DFT results

heavily yttrium-doped GaAs (F-43m, 1.4×10²¹ dopant atoms/cm³ on 6.25% of the gallium sites), regularly spaced neutral dopants, constrained to the pristine r2SCAN cell, no SO coupling | TASK on r²SCAN geometries (remark: not checked against measurements) | mean energy of the lowest Y d level in the conduction band (above the valence band edge): 2.93 eV | bottom of the lowest Y d level in the conduction band (above the valence band edge): 2.27 eV | top of the lowest Y d level in the conduction band (above the valence band edge): 3.29 eV | filling of the lowest Y d level in the conduction band: 0.0 % | share on Y of the lowest Y d level in the conduction band: 33 %